{"compound": "Sc4CS3", "space_group": "I4/mmm", "system": "(100) surface, 12.6 Å film", "method": "HSE", "workfunction [eV]": 2.58}
{"compound": "Pd3Rh2", "system": "(0001)-oriented film, film thickness ~11 Å, {111}-oriented with respect to the parent cubic axes, Cu in place of the outermost Rh", "method": "r²SCAN", "workfunction [eV]": 4.75}
{"compound": "monoclinic SeTeW", "space_group": "C2/m", "system": "two-dimensional (2D) nanosheet, thickness of 4 layers", "method": "vdW-DF", "workfunction [eV]": 4.78}
{"compound": "SrMgAg2Ga2", "space_group": "P-3m1", "system": "(11-20) surface, 9.0 Å film", "method": "GGA-PBEsol", "workfunction [eV]": 3.73}
{"compound": "(110)-oriented tetragonal HfMn2Nb surface", "space_group": "P4/mmm", "system": "8.7 Å thick layer", "method": "HSE", "remark": "doubtful", "workfunction [eV]": 4.26}
{"compound": "(10-10)-oriented hexagonal CoGa3Sc3Sn2 surface", "space_group": "P-62m", "system": "18.0 Å thick layer", "method": "r2SCAN-L", "workfunction [eV]": 3.86}
{"compound": "(001)-oriented triclinic MoV3W3 surface", "space_group": "P-1", "system": "12.1 Å thick layer", "method": "HSE", "workfunction [eV]": 4.12}
{"compound": "(100)-oriented tetragonal PPt3Y surface", "space_group": "I4mm", "system": "5.9 Å thick layer", "method": "GGA-PBEsol", "workfunction [eV]": 4.24}
{"compound": "Pt7Sn3", "space_group": "C2/m", "system": "(110) surface, 7.6 Å film", "method": "rMS-RPBEl", "workfunction [eV]": 4.83}
{"compound": "Cr4Al", "space_group": "I4/m", "system": "(110) surface, 13.6 Å film", "method": "HSE03", "workfunction [eV]": 3.96}
{"compound": "Se10Ta4W", "system": "Bi(Ta) (site 4 of 4) in a sheet, 1/8 substitution", "method": "vdW-DF2", "workfunction [eV]": 5.73}
{"compound": "Au3Sn4", "space_group": "C2/m", "system": "(100) surface, 3.8 Å film", "method": "HSE", "workfunction [eV]": 4.54}